Calculated properties

## hexagonal cobalt (P63/mmc, No. 194), step along [1-210] (that of faces tilted towards (10-10)) on the (10-11) surface, unreconstructed, terrace ending in a close pair of planes, one layer high, from the vicinal (30-32) surface with terraces 12.5 Å wide, second lowest-energy edge termination in PBEsol, whose least coordinated atom is Co with 6 neighbours
RPBE on rescaled PBEsol geometries results
remark: such dipoles came out smaller than the few measured ones
step-edge dipole p_step per unit cell along the step (positive if the work function drops): 0.201 D